* B3 AlAs, O substituting for As, charge +1, C3v symmetry: DFT-r2SCAN (remark: the structure may be metastable in r2SCAN) average distance between the defect O and its 3 neighbouring Al atoms in a supercell of 64 lattice sites sampled at a single k-point 1.936 angstrom, net μ_spin 0 μB